Simulation summary

- diffusion of the pair of substitutional P and a vacancy on Ru sites along the Σ9 (221)[1-10] symmetric tilt grain boundary in CsCl-type RuAl: PBEsol (remark: not checked against measurements; the defect's lowest form includes an antisite, and might come apart) energy of the defect at the boundary minus that of the same defect in bulk RuAl -2.73 eV